Simulation summary

compound & space group & system & functional & result \\
\hline
6R-TaS2 & R3m & Sb substituting for S (site 1 of 4), 1 in 16 & r2SCAN+D3(BJ) & unit cell dimension a 3.343 Å; cell parameter along the c axis 36.19 Å; average nearest-neighbor distance at the 3-coordinate dopant site 2.843 Å; change in average atomic volume 1.308 % \\
rhombohedral Ga2SeS & R-3m, No. 166 & - & r2SCAN+D3(BJ) & unit cell dimension a 3.677 Å; cell parameter along the c axis 47.29 Å \\
hexagonal HfNb2N3 & P-6m2, No. 187 & nitrogen-site carbon (site 1 of 3), 1 in 24 & r²SCAN & unit cell dimension a 3.022 Å; cell parameter along the c axis 16.65 Å; average nearest-neighbor distance at the 6-coordinate dopant site 2.215 Å; change in average atomic volume 0.231 % \\
trigonal Sc2MnCo3 & P-3m1, No. 164 & - & GGA-PBEsol & unit cell dimension a 4.217 Å; cell parameter along the c axis 5.183 Å; ρ 6.692 g/cm^3; mean NN distance 2.513 Å; avg. distance from Mn to its 8 NNs 2.575 Å \\
trigonal LiTlZnSe2 & P3m1, No. 156 & selenium-site sulfur (next to 1 Li and 3 Zn), 1 in 12 & r2SCAN+rVV10 & unit cell dimension a 4.119 Å; cell parameter along the c axis 7.903 Å; average nearest-neighbor distance at the 4-coordinate dopant site 2.421 Å; change in average atomic volume -0.982 % \\
orthorhombic Sr2CrO3 & Immm, No. 71 & - & r²SCAN & unit cell dimension a 3.535 Å; b 3.956 Å; cell parameter along the c axis 12.92 Å; ρ 5.058 g/cm^3; mean NN distance 2.167 Å; avg. distance from Cr to its 4 NNs 2.002 Å \\
orthorhombic Cd5ZnS4Se2 & Pmm2, No. 25 & - & r²SCAN & unit cell dimension a 4.137 Å; b 12.52 Å; cell parameter along the c axis 5.892 Å \\
hexagonal TiPdIn & P-62m, No. 189 & - & GGA-PBEsol & unit cell dimension a 7.622 Å; cell parameter along the c axis 3.035 Å; ρ 8.779 g/cm^3; mean NN distance 2.742 Å; minimum distance between any two atoms 2.690 Å \\